Calculated properties

We ran r2SCAN+U on Tl₂VO₃ (space group No. 62) and found that its rigidity modulus is 13 GPa and its Young's modulus is 33 GPa.
When K₄Tl₃Pd₆Se₁₂I (space group No. 146) is calculated with hybrid DFT (HSE06), the calculated Eg is 1.04 eV.
We ran DFT (r2SCAN) on LiNi₂Al (space group No. 225) and found that its rigidity modulus is 64 GPa and its Young's modulus is 164 GPa.
We ran r2SCAN+rVV10 on YTc3Si2 (space group Amm2) (no spin) and found that its ρ_calc is 7.47 g/cm3, its cohesive energy of the solid is 6.14 eV per atom and its electronic DOS g(EF) is 0.697 per eV per atom.
We ran DFT (r2SCAN) on Sc₆RuN₄ (space group No. 139) and found that its r2SCAN square-wire resistivity ρ (w = 8 nm, T = 300 K) is 30.0 μΩ cm.
We ran Meep, on r2SCAN on BiGaO₄ (space group No. 65) and found that its contrast for dense lines and spaces on the mask is 99.9 % and its mask ΔBF between two pitches is 16.5 nm.
We ran DFT (r2SCAN) on Si₁₅As₁₁ (space group No. 10) and found that its enthalpy of formation is -0.08 eV per atom.
When LiMgP₇ (space group No. 198) is calculated with r2SCAN+rVV10, the magnetic moment is 0.00 Bohr magnetons per atom.